Formula, System, Theory, Remark, Result
Al/Ni-terminated NiAl(110) with adsorbed CH₃CH(CH₃)NCCH₂, -, RPBE//rev-vdW-DF2, the same calculation in rev-vdW-DF2 missed its lab check, "adsorption energy (negative values indicate binding) -0.39 eV; reaction energy to form it from the gases CH₄, NH₃ and H₂ 6.38 eV"
CH₃ adsorbed on the Cu(111) surface, -, optB88-vdW//rev-vdW-DF2, the same calculation in rev-vdW-DF2 missed its lab check, adsorption energy (negative values indicate binding) -1.55 eV; formation energy with CH₄(g) and H₂(g) as reference states 0.86 eV
AlH3(N(CH3)3) adsorbed on Ir(111) precovered with 11.6 Al per nm², surface cell area 1.03 nm², RPBE//rev-vdW-DF2, the same calculation in rev-vdW-DF2 missed its lab check on clean surfaces; the surface itself rearranges; an adsorbed state may be short-lived; the search may have missed a lower arrangement of the layer, adsorption energy (negative values indicate binding) -0.56 eV
"SiMe3(NMe2) adsorbed on Si0.5Ge0.5(100)-(2×1), with one H on each dimer atom", "adsorbed as the whole molecule, 0.82 per square nanometre", RPA@PBEsol//r2SCAN+rVV10, not checked against measurements; one random arrangement of the alloy, E_ads (negative for stable adsorption) -0.33 eV
CH₃CCH adsorbate on Al-terminated γ-TiAl (110), -, optB88-vdW//rev-vdW-DF2, the same calculation in rev-vdW-DF2 missed its lab check, adsorption energy (negative values indicate binding) -2.43 eV; formation energy with CH₄(g) and H₂(g) as reference states 2.34 eV
CF adsorbed on amorphous Al2O3 with 7.2 OH per nm², "coverage 0.90 per nm², intact", rev-vdW-DF2//r2SCAN+rVV10, "not checked against measurements; one small patch, and a learned potential made the glass; the surface is metastable, as it has a lower form; at best metastable, as a reacted form is lower in r2SCAN+rVV10; a bond of the surface opens", E_ads (negative for stable adsorption) -1.61 eV
"HBr adsorbed on hydroxylated monoclinic HfO2(-111), with 2.3 terminal OH, 2.3 bridging OH and 2.3 H2O per nm²", "coverage 0.76 per nm², intact", r2SCAN+rVV10, "not checked against measurements; at best metastable, as a reacted form is lower in r2SCAN+rVV10", E_ads (negative for stable adsorption) -0.44 eV
atomic Cl adsorbed on Rh(111) precovered with 11.9 Zn per nm², 1.01 nm² cell, RPBE//rev-vdW-DF2, "the same calculation in rev-vdW-DF2 missed its lab check on clean surfaces; the surface itself rearranges; the layer rearranges into a higher form than its reference, and a lower one may exist", adsorption energy (negative values indicate binding) -3.19 eV; weakening of adsorption relative to the clean surface (positive if weaker) -0.24 eV
SiMe3F adsorbed on α-cristobalite SiO2(101) with 4.9 single silanols per nm², "coverage 0.61 per nm², intact", r2SCAN+rVV10 in VASP, this method missed its lab check, E_ads (negative for stable adsorption) -0.59 eV
MoOCl2 adsorbed on Mo(321), -, RPBE//rev-vdW-DF2, "the same calculation in rev-vdW-DF2 missed its lab check; some starts fell apart, so it may be short-lived", "adsorption energy (negative values indicate binding) -4.43 eV; formation energy taking Mo(s), HCl(g), H₂O(g) and H₂(g) as the reference states -3.85 eV"
SiH₃N(CH₃)₂* on Si-terminated HfSi(210) (cell axes b < c < a), -, r2SCAN+rVV10//rev-vdW-DF2, the same calculation in rev-vdW-DF2 missed its lab check, "adsorption energy (negative values indicate binding) -1.91 eV; E_form using CH₄, NH₃, SiH₄ and H₂ gases as references -0.05 eV"
SiF3CH3 adsorbed on Si-terminated tetragonal WSi2(112), -, RPBE//rev-vdW-DF2, the same calculation in rev-vdW-DF2 missed its lab check, "adsorption energy (negative values indicate binding) 0.12 eV; E_form using CH₄, SiH₄, HF and H₂ gases as references -3.25 eV"
adsorbed AsH₃ on bare amorphous InGaZnO₄, "adsorbed as the whole molecule, 0.86 per square nanometre", RPBE-D3//r2SCAN+rVV10, "not checked against measurements; one small patch, and a learned potential made the glass", E_ads (negative for stable adsorption) -0.87 eV
"RuCp2 adsorbed on TiN(111), with a full layer of NH in the places of the next N", "coverage 1.08 per nm², intact", rev-vdW-DF2, not checked against measurements; an idealized termination, E_ads (negative for stable adsorption) -0.51 eV
"CF2 adsorbed on Ru(0001), with a full layer of H in fcc hollows", "coverage 0.99 per nm², intact", r2SCAN+rVV10, "not checked against measurements; at best metastable, as a reacted form is lower in r2SCAN+rVV10; a bond of the surface opens", E_ads (negative for stable adsorption) -1.67 eV
SiCl2 adsorbed on Si-terminated C49-TiSi2(021) (axes a < c < b), -, rev-vdW-DF2, this method missed its lab check, "adsorption energy (negative values indicate binding) -2.13 eV; reaction energy to form it from the gases HCl, SiH₄ and H₂ -2.33 eV"